Al6CaPt [P4/mmm] was studied in r²SCAN, where its ΔEf equals -0.53 eV atom⁻¹.

AuIrTa2 [P4/mmm] was studied in r²SCAN, where its ωp equals 6.26 eV, its Fermi velocity vF (rms) equals 5.92 ×10⁵ m/s, its ρ0λ product equals 7.82 ×10⁻¹⁶ Ω m², its smallest intraband plasma frequency equals 4.54 eV, its max. plasma freq. equals 6.96 eV and its product of resistivity and electron mean free path along the most favourable axis equals 6.27 ×10⁻¹⁶ Ω m².

AlGa2MgSr [I-4m2] was studied in r²SCAN, where its R(450 nm) equals 51 %, its R(550 nm) equals 58 %, its R(633 nm) equals 58 % and its R(650 nm) equals 57 %.

Ba2Zn2O2TeSe [P3m1] was studied in r2SCAN + spin-orbit coupling, where its energy separation of the spin-split valence bands equals 0.00 meV, its conduction-band spin splitting equals 0.00 meV and its conduction-band spin-splitting coefficient α equals 0.13 eV Å.